Computed values

formula, system, functional, result
rock-salt barium monotelluride, -0.75% uniaxial strain along [001], DFT (r2SCAN), ΔE vs. the undeformed cell 0.693 meV/atom; stress along the uniaxial loading direction (positive for tension) -0.562 GPa
galena (lead monosulfide), +2.4% biaxial strain in the (001) plane, DFT (r2SCAN), ΔE vs. the undeformed cell 12.98 meV/atom; half-trace of the in-plane stress tensor (compression negative) 3.102 GPa